{"compound": "Hg6TeS3Se2", "system": "sheet, +0.8% biaxial strain in its plane", "method": "GGA-PBEsol", "me* [m₀]": 0.21}